{"compound": "formation of adsorbed HCl from RuCl* and H*, leaving Ru*, on Al/Ru-terminated RuAl(110)", "method": "rev-vdW-DF2", "remark": "this method missed its lab check; the path's real top is probably higher; probably too high; only an estimate, as no saddle converged", "activation barrier with respect to the separately adsorbed reactants [eV]": 2.39}
{"compound": "Br_Mo in MoSi2(10-11) (hexagonal, Si termination, site depth 1.2 Å)", "system": "Br displaced from the lattice site after relaxation", "method": "RPBE on rescaled rev-vdW-DF2 geometries", "remark": "the same calculation in rev-vdW-DF2 missed its lab check on pure metals; metastable, as the impurity lies lower away from the site", "Br-for-Mo substitutional energy with μ(Br) = E(HBr, gas) − ½E(H2, gas) and μ(Mo) = E(solid Mo) per atom [eV]": 1.64}
{"compound": "substrate-free HfO2 film with a thickness of 10 cation layers, cut parallel to the (111) plane of the polar Pca21 crystal", "system": "polar axis [001], coverage of 4 H2O per 45 Å² on each face, with 1 H⁺ per 45 Å² shifted from the positive face to the negative face", "method": "r2SCAN+rVV10", "remark": "the same calculation in HSE06 missed its lab check; some molecules are loosely bound and turn easily; sensitive to the arrangement of H; the k-mesh can miss a band edge", "ionisation energy from the bulk band edge (polarisation's positive face) [eV]": 6.40, "depth of the bulk valence band maximum below the vacuum level of the negative polar face [eV]": 5.07}
{"compound": "aqueous conversion of [Mn(C3H2O4)(OH)(H2O)3]⁻ (trigonal bipyramidal, sextet, ligand bound by 1 carboxyl O) to [Mn(C3H2O4)(OH)(H2O)]⁻ (tetrahedral, sextet, ligand bound by 2 carboxyl O)", "system": "balanced by liquid water; ligand, in any protonation state: malonate", "method": "r2SCAN-D4/SMD//B3LYP-D4 with no outer waters", "remark": "not checked against measurements", "Gibbs energy change under standard-state conditions at 25 °C [kJ/mol]": -9.3}
{"compound": "OsAl", "space_group": "Pm-3m", "system": "vacancy-mediated Ir diffusion, substitutional on the Os site, paired with V_Os", "method": "r2SCAN meta-GGA", "remark": "not checked against measurements; an upper bound; activation energies built on it missed their lab check", "activation energy for migration in three dimensions [eV]": 2.97, "peak energy of the highest impurity–vacancy exchange step, measured from the most strongly bound impurity–vacancy pair [eV]": 2.93}
{"compound": "single W atom adsorbed at an A-type, square-microfaceted step of Ag(111)", "method": "transition-state theory on RPBE with r2SCAN+rVV10's prefactor", "remark": "the same calculation in r2SCAN+rVV10 missed its lab check on barriers; the adatom is metastable, as it's lower once it enters or rearranges the surface", "jump rate per path over the step edge to the lower terrace at 25 °C [s⁻¹]": 39000, "jump rate per path over the step edge to the lower terrace at 100 °C [s⁻¹]": 1.3e+06, "jump rate per path over the step edge to the lower terrace at 250 °C [s⁻¹]": 6.6e+07, "jump rate per path over the step edge to the lower terrace at 400 °C [s⁻¹]": 6e+08}
{"compound": "formerly bare c-TaN(100) after exchanging 1.3 N per nm² for O at 2 O per N", "system": "lateral cell area of 0.77 nm²", "method": "r2SCAN+rVV10", "remark": "a rebuilt layer, which a real surface needn't reach; from a provisional projection; r2SCAN+rVV10's magnetism here may be an artefact; the starting surface has a lower form", "mean ICOHP for O-Ta pairs where the added O binds to 2 Ta [eV]": -7.12, "avg. O-Ta bond order from ICOBI, added O on 2 Ta": 0.91}
{"compound": "ZrO2:Sn (Pca2₁, Sn on 6.25% of cation sites)", "system": "(111) film, in-plane biaxial strain -2%, a single quasi-random Zr30Sn2O64 configuration", "method": "DFT (PBEsol)", "remark": "not checked against measurements", "average clamped static dielectric constant": 24.6, "clamped out-of-plane dielectric constant of the film (static)": 25.8, "mean optical dielectric constant": 5.51, "static dielectric constant along the long a axis at fixed strain": 21.2, "static dielectric tensor component ε_22 at constant strain": 26.0, "ε_c at fixed strain (static, polar axis)": 26.6}
{"compound": "a-GeSe2", "system": "reaction Ge-Se + HF → Ge-F + H-Se of one molecule with one Ge-Se bond, one bond selected for low E_TS, r = 2.56 Å, CN(attacked Ge) = 2 Se, CN(leaving Se) = 2 Ge, θ(Ge–Se–Ge) = 111°", "method": "rev-vdW-DF2 on r2SCAN+rVV10 geometries", "remark": "barely checked against measurements; a learned potential made the glass; other bonds change too; probably about 0.2 eV too low, to judge by coupled cluster on molecules", "energy of the transition state with respect to the separated reactants (free molecule and glass) [eV]": 0.33, "E_TS − E(lowest state of the molecule beside the bond) [eV]": 0.41}
{"compound": "vapor-phase conversion of WH2F4 and SiH4 into WH3F3 and SiH3F by exchange of ligands", "method": "transition-state theory with Eckart tunneling on PW6B95-D3(BJ)//ωB97X-D3(BJ)", "remark": "not checked against measurements; a structure keeps a stray imaginary mode", "log10 rate constant (cm3 molecule-1 s-1, 100 °C, high-P limit)": -16.1, "log10 rate constant (cm3 molecule-1 s-1, 200 °C, high-P limit)": -15.5, "log10 rate constant (cm3 molecule-1 s-1, 300 °C, high-P limit)": -15.1, "log10 rate constant (cm3 molecule-1 s-1, 400 °C, high-P limit)": -14.7}
{"compound": "Ga on As's site near the interface of pseudomorphic In0.5Ga0.5As on InP(001)", "system": "1.0 Å into the In0.5Ga0.5As from interface 1, at a site bonded to 1 Ga + 3 In", "method": "HSE06 hybrid DFT", "remark": "one site in one model; not converged with the cell's size; this method missed its lab check", "ε(0/-1) − E_VBM, In0.5Ga0.5As [eV]": 0.47, "E_C − E_t (0/-1, In0.5Ga0.5As) [eV]": 0.04, "ε(0/-1) − E_VBM, InP [eV]": 0.94, "E_C − E_t (0/-1, InP) [eV]": 0.38}
{"compound": "the reaction TiCpCl3* → TiCl3* + (Cp)* on Al-terminated Al3Ti(110) precovered with 5.0 C2H5 per nm²", "system": "1.4 nm² cell", "method": "harmonic transition-state theory on RPBE//rev-vdW-DF2", "remark": "the program warned about an electronic state; the layer rearranges into a higher form than its reference, and a lower one may exist; a lower path, on which other bonds change too, may exist; may be too fast, as any rise to the separated fragments isn't counted; the reactant is unbound in this method, so this means little", "log10(k_f/s⁻¹) at 200 °C": -37.5, "log10(k_f/s⁻¹) at 300 °C": -28.6, "log10(k_f/s⁻¹) at 400 °C": -22.3}
{"compound": "RhAl", "space_group": "Pm-3m", "system": "Ta on the Rh site (Ta_{Rh})", "method": "PBEsol on r2SCAN geometries", "local magnetic moment on Ta [Bohr magnetons]": 0}
{"compound": "sublimation 1/2 Ga2(C6H14NO)2(Me)4(s) → GaC8H20NO(g) (C6H14NO has SMILES CC(C)N([O-])C(C)C)", "system": "1-formula-unit primitive cell of a hypothetical P-1 molecular crystal, packed as in the analogous Al compound", "method": "r2SCAN-D4//rev-vdW-DF2", "remark": "the same calculation in rev-vdW-DF2 missed its lab check on differences between like compounds", "static sublimation energy without vibrational contributions [kJ/mol]": 139.2, "subl. enthalpy (298 K) [kJ/mol]": 132.7}
{"compound": "uncovered (110) face of molybdenum", "system": "band of the antisymmetric Mo-O stretch of OH bonded to three Mo (one mode per cell) at the reacting site after the step H2O → OH* + H* (H2O dissociates at a bond to H), lateral cell size 1.1 nm²", "method": "DFT (PBEsol)", "remark": "such values missed their lab check in r2SCAN+rVV10; the product may have lower forms", "harmonic vibrational wavenumber ν̃ [1/cm]": 312}
{"compound": "the gas-phase oxidative addition Ru(CH2CHCHCH2)(CO)2 + H2O → RuH(CH2CHCHCH2)(OH)(CO)2", "method": "ωB97M-V//ωB97X-D3(BJ)", "remark": "this method missed its lab check on transition metals' reaction enthalpies; a species has a lower, rearranged form", "ΔH_rxn at 298 K [kJ/mol]": 6.1, "molar Gibbs energy change on reaction at 100 °C and a pressure of 1 bar [kJ/mol]": 61.4, "molar Gibbs energy change on reaction at 200 °C and a pressure of 1 bar [kJ/mol]": 76.1, "molar Gibbs energy change on reaction at 300 °C and a pressure of 1 bar [kJ/mol]": 90.5, "molar Gibbs energy change on reaction at 400 °C and a pressure of 1 bar [kJ/mol]": 104.8}